Task: estimate the GGA-PBEsol result for YPd₂Sn(110) (space group Fm-3m, No. 225).
Answer: surface energy γ 1.12 J/m^2

Q: What does r²SCAN give for the (114) surface of Y2Zn3 (space group Immm)?
A: The surface energy γ is 1.23 J/m^2.

Task: estimate the r²SCAN result for NdVO₃(100) (space group Pnma, No. 62).
Answer: surface energy γ 1.46 J/m^2

Q: What does r²SCAN give for the (112) surface of GeSeS (space group I212121)?
A: The surface energy γ is 0.39 J/m^2.